DFT results

Crystal & Symmetry & Case & Functional & Binding energy of one added Ne atom [eV] & Volume that one added Ne atom takes up [Å³] & Change of the cell's net moment with one Ne atom added [μB] \\
\hline
thortveitite-type Ge2O7Sc2 & C2/m, #12 & Ne_i center & r2SCAN & -1.18 & 3.8 & 0.00 \\